{"formula": "In3VO7", "sg": "R3m, rhombohedral", "case": "-1% biaxial strain in the (0001) plane", "xc": "HSE06 hybrid DFT", "computed band gap [eV]": 4.31}
{"formula": "carborundum", "sg": "P63/mmc, hexagonal", "xc": "PET-MAD-S 1.6 (machine-learned potential)", "remark": "doubtful: it includes the strain energy of another functional's geometry", "formation energy [eV/atom]": 0.19, "experiment": "SiC (phase not stated): formation enthalpy = -65.3 kJ/mol (298 K, marked uncertain)"}
{"formula": "ZnRhTe", "sg": "F-43m, cubic", "case": "-1.2% biaxial strain in the (110) plane", "xc": "PET-OMAD-S (machine-learned potential)", "energy relative to the unstrained cell [meV/atom]": 1.591, "mean in-plane stress, positive in tension [GPa]": -1.150}
{"formula": "MoSn2S2Se4", "sg": "P3m1, trigonal", "case": "at 3 GPa", "xc": "r2SCAN meta-GGA", "density of states within about 0.2 eV of the Fermi level [states/eV per atom]": 0.162}